First-principles data

- Al(C$_{2}$H$_{5}$)* + H* → Al* + C$_{2}$H$_{6}$* on the Al-terminated Al$_{3}$Ti(110) surface: rev-vdW-DF2 Al–C distance in the transition state, breaking bond 2.22 Å, d(C–H) at the transition state for the incipient bond 1.45 Å, ν‡ (magnitude of the imaginary frequency, fixed slab) 1348 cm-1, Bader charge on the adsorbate in the transition state (net) -0.24 e, ΔE$_{ZPE}$‡ for the forward reaction -0.03 eV
- elementary step AlH(CH$_{3}$)$_{2}$* → AlH(CH$_{3}$)* + CH$_{3}$* over the Al/Sc termination of Al$_{3}$Sc(111) after deposition of 16.4 Al atoms per nm², cell cross-section 1.16 nm^2: rev-vdW-DF2 (remark: the surface itself rearranges; counts from the reactant's rearranged layer) Al–C distance in the transition state, breaking bond 2.65 Å, ν‡ (magnitude of the imaginary frequency, fixed slab) 117 cm-1, ΔE$_{ZPE}$‡ for the forward reaction -0.02 eV
- Al(C₂H₅)Cl₂(ads) → AlCl₂(ads) + C₂H₅(ads) on Al-terminated theta-CuAl₂(001): rev-vdW-DF2 Al–C distance in the transition state, breaking bond 2.70 Å, ν‡ (magnitude of the imaginary frequency, fixed slab) 101 cm-1, Bader charge on the adsorbate in the transition state (net) -0.74 e, ΔE$_{ZPE}$‡ for the forward reaction -0.02 eV
- reaction Al(CH3CH(CH2)CH3)2(CH3)* → Al(CH3CH(CH2)CH3)2* + CH3* on Al-terminated γ-TiAl(110): rev-vdW-DF2 Al–C distance in the transition state, breaking bond 2.33 Å, ν‡ (magnitude of the imaginary frequency, fixed slab) 72 cm-1, Bader charge on the adsorbate in the transition state (net) -0.95 e, ΔE$_{ZPE}$‡ for the forward reaction -0.01 eV
- reaction Al(CH3)3* → Al(CH3)2* + CH3* on Al/Ni-terminated NiAl(110) precovered with 0.6 iPr-amd per nm², 1.64 nm² cell, iPr-amd: N,N'-diisopropylacetamidinate: rev-vdW-DF2 Al–C distance in the transition state, breaking bond 3.01 Å, ν‡ (magnitude of the imaginary frequency, fixed slab) 33 cm-1, Bader charge on the adsorbate in the transition state (net) 0.09 e, ΔE$_{ZPE}$‡ for the forward reaction -0.03 eV
- reaction Al(CH3CH(CH2)CH3)3* → Al(CH3CH(CH2)CH3)2* + CH3CH(CH2)CH3* on Al-terminated RuAl(100): rev-vdW-DF2 Al–C distance in the transition state, breaking bond 3.27 Å, ν‡ (magnitude of the imaginary frequency, fixed slab) 14 cm-1, Bader charge on the adsorbate in the transition state (net) -1.20 e, ΔE$_{ZPE}$‡ for the forward reaction -0.02 eV
- the reaction Al(EtCp)(CH3)* → Al(EtCp)* + CH3* on Al/Ir-terminated IrAl(110): rev-vdW-DF2 (remark: close to its periodic image, so may depend on the cell's size; a lower path, on which other bonds change too, may exist; a much lower path may exist) Al–C distance in the transition state, breaking bond 3.58 Å, ν‡ (magnitude of the imaginary frequency, fixed slab) 142 cm-1, Bader charge on the adsorbate in the transition state (net) 0.20 e, ΔE$_{ZPE}$‡ for the forward reaction -0.06 eV
- dissociation of adsorbed Al(CH$_{3}$)$_{3}$F into adsorbed Al(CH$_{3}$)$_{2}$F and CH$_{3}$ on the Al-terminated Al$_{3}$Ta(110) surface: rev-vdW-DF2 Al–C distance in the transition state, breaking bond 2.93 Å, ν‡ (magnitude of the imaginary frequency, fixed slab) 53 cm-1, Bader charge on the adsorbate in the transition state (net) -0.89 e, ΔE$_{ZPE}$‡ for the forward reaction 0.03 eV